According to r2SCAN on HSE06 geometries, a C interstitial (C$_{i}$) in β-Si$_{3}$N$_{4}$ (charge 0, spin 1, about Cs symmetry, nucleus: Si with 4 N at 1.73 to 1.74 Å, 5.25 Å from the atom with the most spin) has a spin-up minus spin-down electron count in the atom's Voronoi cell of 0.003 electrons.